DFT results

Within MEAM (force field), FeCoNi<sub>2</sub> in Pmm2, orthorhombic (under biaxial strain of +1.6% in the (010) plane) is found to have a strain energy E<sub>s</sub> of 5.054 meV atom⁻¹ and an average in-plane stress (tensile positive) of 4.387 GPa.

Fe<sub>3</sub>Co<sub>2</sub>Pt in P4/mmm, tetragonal was studied in LDA, where its D(E) averaged from about 0.2 eV below to about 0.2 eV above E<sub>F</sub> equals 0.769 states/eV per atom, its spin polarization near E<sub>F</sub> equals -54.78 % and its highest spin magnetic moment among all atomic sites equals 2.794 μ_B.

A 2D form of ordered W<sub>0.5</sub>Mo<sub>0.5</sub>Se<sub>2</sub> (biaxially strained in plane by +0.5%) was studied in GFN1-xTB (tight binding), where its reciprocal of the direction-averaged inverse hole effective mass equals 0.949 m0, its strain energy E<sub>s</sub> equals 0.547 meV atom⁻¹ and its mean normal membrane stress (tension positive) equals 0.534 N/m.

MgS<sub>2</sub> in R-3m, rhombohedral was studied in SevenNet-l3i5 (machine-learned potential), where its incompressibility equals 54 GPa.

Within PBE, TaNb in Cmmm (on the lattice of TaMo) is found to have an incompressibility of 240 GPa.

Within PBE+D3(BJ), PbSnAs<sub>2</sub> in R3m, rhombohedral (under biaxial strain of +1.6% in the (0001) plane) is found to have a cell length a of 4.241 Å, a c lattice constant of 26.46 Å, a density ρ of 5.751 g/cm3, an average nearest-neighbor distance ⟨d<sub>NN</sub>⟩ of 2.679 Å, a smallest first-neighbour distance of tin of 2.601 Å and a longest center-to-vertex distance in the Sn coordination polyhedron of 2.709 Å.

Within GFN1-xTB (tight binding), zirconium trisulfide (ZrS<sub>3</sub>) in P2<sub>1</sub>/m, monoclinic (under biaxial strain of +1% in the (001) plane) (remark: doubtful: it relaxed to a cell whose proportions differ from the given one's by over 8%; without LO-TO splitting) is found to have a top zone-centre optical mode of 487 1/cm. In experiments on unstrained ZrS3 (P21/m), the highest zone-centre phonon is 530 cm⁻¹ (298 K, Ag mode, Raman).

Within rVV10, ordered W<sub>0.5</sub>Mo<sub>0.5</sub>S<sub>3</sub> in Amm2, orthorhombic (under biaxial strain of +3% in the (001) plane) is found to have a cell length a of 4.790 Å, a lattice constant b of 4.508 Å, a c lattice constant of 16.77 Å, a density ρ of 4.329 g/cm3, an average nearest-neighbor distance ⟨d<sub>NN</sub>⟩ of 2.267 Å and a smallest first-neighbour distance of tungsten of 2.139 Å.

Within HSE06, GeSc<sub>2</sub>Se<sub>2</sub>Te<sub>2</sub> in I-4m2, tetragonal is found to have a calculated E<sub>gap</sub> of 1.1 eV.

Within PBEsol, SnCSi<sub>2</sub>S<sub>8</sub> in P3m1, trigonal (remark: doubtful) is found to have a D(E) averaged from about 0.4 eV below to about 0.4 eV above E<sub>F</sub> of 0.592 states/eV per atom.

Within PBE, cesium scandium molybdate (CsScMo<sub>2</sub>O<sub>8</sub>) in P-3m1, trigonal is found to have an enthalpy of formation of -2.5 eV per atom.

Within revTPSS, TaMoCo<sub>2</sub> in Cmmm, orthorhombic (remark: doubtful: the k-mesh, or the interpolation on it, may be too coarse) is found to have a D(E) averaged from about 0.2 eV below to about 0.2 eV above E<sub>F</sub> of 0.909 states/eV per atom and an avg. Fermi velocity v<sub>F</sub> of 4.052 10⁵ m/s.

Within PET-OMat-S (machine-learned potential), Pt3Al in Pm-3m (+1.5% uniaxial strain along [110]) is found to have an atomic volume of 15 Å^3/atom.

MnBO<sub>3</sub> in C2/c, monoclinic was studied in PBE+U, where its enthalpy of formation equals -2.4 eV per atom.

Within SevenNet-0 (machine-learned potential), Cs<sub>4</sub>NiAs<sub>2</sub>Cl<sub>12</sub> in R-3m, rhombohedral is found to have an incompressibility of 10 GPa.

Within PBEsol, Sn2Si4C3Ge3 in Cm is found to have a D(E) averaged from about 0.4 eV below to about 0.4 eV above E<sub>F</sub> of 0.156 states/eV per atom.

Within AM05, Li<sub>3</sub>LaPAs in P3m1, trigonal is found to have an effective mass of electrons of 0.25 m0.

KLaTi<sub>2</sub>O<sub>6</sub> in Amm2, orthorhombic (+2% uniaxial strain parallel to [001]) was studied in PBE, where its calculated E<sub>gap</sub> equals 2.3 eV.

Gd3CeO4 in Amm2 (at 5 GPa) was studied in r²SCAN, where its net magnetization equals 3.2 Bohr magnetons per atom.

Within PBEsol, Hf<sub>2</sub>TiCrN<sub>4</sub> in P2/m, monoclinic is found to have a D(E) averaged from about 0.4 eV below to about 0.4 eV above E<sub>F</sub> of 0.426 states/eV per atom and a highest spin magnetic moment among all atomic sites of 1.852 μ_B.

Within PBEsol, ZrTi<sub>5</sub>N<sub>6</sub> in C2/m, monoclinic is found to have a cell length a of 13.18 Å, a lattice constant b of 3.019 Å, a c lattice constant of 6.042 Å, a density ρ of 5.883 g/cm3, an average nearest-neighbor distance ⟨d<sub>NN</sub>⟩ of 2.084 Å and a lattice parameter β (conventional cell) of 103.3 °.

La5Pb3Br in P63/mcm (on the lattice of La5Pb3Cl) was studied in LDA, where its D(E) averaged from about 0.4 eV below to about 0.4 eV above E<sub>F</sub> equals 0.811 states/eV per atom.

Within HSE06+D3(BJ)-ATM, Lu<sub>2</sub>ScTiO<sub>6</sub> in I4/m, tetragonal is found to have a net magnetization of 0.1 Bohr magnetons per atom.

Within PBEsol, a sheet of BiIn2SbTe6 (-1% uniaxial strain along a shortest lattice vector) (remark: doubtful) is found to have an electron affinity χ of 5.1 eV.

Within PET-OMat-S (machine-learned potential), AgCuAu<sub>2</sub>Sn<sub>2</sub> in Cmcm, orthorhombic (under biaxial strain of +1.2% in the (001) plane) is found to have an atomic volume of 20 Å^3/atom.

K<sub>2</sub>WF<sub>4</sub>Cl<sub>2</sub> in P4/mmm, tetragonal was studied in MACE-MPA-0 (machine-learned potential), where its lowest optical-branch frequency at the BZ center (negative for an imaginary mode) equals 11.07 1/cm.

MgCdZn<sub>2</sub>S<sub>4</sub> in P3m1, trigonal was studied in PBE, where its calculated minimum direct band gap equals 1.764 eV.

A 2D form of germanium selenide (GeSe) was studied in PBEsol, where its valence band maximum below the vacuum level equals 4.6 eV.

Within PBEsol, BaPbSn<sub>2</sub>O<sub>6</sub> in Amm2, orthorhombic (under biaxial strain of -0.5% in the (001) plane) is found to have a lowest optical-branch frequency at the BZ center (negative for an imaginary mode) of -31.11 1/cm.

ordered Sn<sub>0.25</sub>Ge<sub>0.625</sub>Si<sub>0.125</sub> in P3m1, trigonal (+1.5% uniaxial strain parallel to [0001]) was studied in LDA, where its atomic volume equals 25 Å^3/atom.

Ru5NiGe3Si3 in Imm2 (+1.6% uniaxial strain along [010]) was studied in PBEsol, where its D(E) averaged from about 0.4 eV below to about 0.4 eV above E<sub>F</sub> equals 0.423 states/eV per atom, its strain energy E<sub>s</sub> equals 1.961 meV atom⁻¹ and its axial stress under uniaxial loading (tensile positive) equals 3.030 GPa.

Within rVV10, CoAl2 in P-3m1 (remark: without LO-TO splitting) is found to have a top zone-centre optical mode of 347 1/cm.